First-principles data

rock-salt BaS [Fm-3m], La substituting for Ba, 25% La
functional: HSE06
calculated widest gap near the Fermi level: 2.141 eV
calculated gap between filled and empty levels: 0.000 eV
experimental value: undoped BaS (NaCl type, Fm-3m): band gap 3.81 eV (single crystal, 2 K, indirect, X conduction band to Gamma valence band)

CuI4Na3 [P-43m, cubic]
functional: PET-MAD-S 1.6 (machine-learned potential)
formation energy: -1.20 eV per atom

ordered Ge0.25Sn0.5Si0.25O2 [Imm2, orthorhombic]
functional: PBE
volume: 10.8 Å³ per atom

Rb4HCl3 [P4/mmm], (110) surface, 9.7 Å film
functional: HSE06@PBE
ionization potential: 4.59 eV

D019 Ti3In [P63/mmc], (0001) surface, 7.1 Å film
functional: PBEsol
surface energy: 1.96 J/m²

orthorhombic chromium arsenide, (100) face, 11.2-Å-thick slab
functional: LDA
remark: doubtful: it includes the strain energy of another functional's geometry
surface energy: 2.44 J/m²

AsSbSe3 [Pnma, orthorhombic], neutral native Se interstitial (Se_i), pure-element reservoirs, 40-atom supercell
functional: LDA
remark: doubtful: it includes the strain energy of another functional's geometry
formation energy: 0.03 eV

ordered Sb2S0.5Se1.5Te [Cm, monoclinic], freestanding sheet, 1 ML
functional: r2SCAN+rVV10
remark: doubtful
electron affinity: 4.83 eV